DFT results

When triclinic C6H8AgIN2 (P-1, #2) is calculated with r2SCAN + SOC, the valence-band spin splitting is 0.00 meV, the valence-band spin-splitting strength αv is 0.00 eV Å, the spin splitting ΔCB is 0.00 meV and the linear spin-splitting coefficient of the conduction band is 0.00 eV Å.
When tetragonal Be2 La2 O7 Si1 (P-42_1m, #113) is calculated with r2SCAN + SOC, the valence-band spin splitting is 0.00 meV and the spin splitting ΔCB is 13 meV.
When rhombohedral CaC2S2O6F6 (calcium trifluoromethanesulfonate) (R-3, #148) is calculated with r2SCAN + SOC, the valence-band spin splitting is 0.00 meV, the valence-band spin-splitting strength αv is 0.00 eV Å, the spin splitting ΔCB is 0.00 meV and the linear spin-splitting coefficient of the conduction band is 0.00 eV Å.
When triclinic Br6 K2 Ra1 (P-1, #2) is calculated with r2SCAN + SOC, the valence-band spin splitting is 0.00 meV, the valence-band spin-splitting strength αv is 0.00 eV Å, the spin splitting ΔCB is 0.00 meV and the linear spin-splitting coefficient of the conduction band is 0.00 eV Å.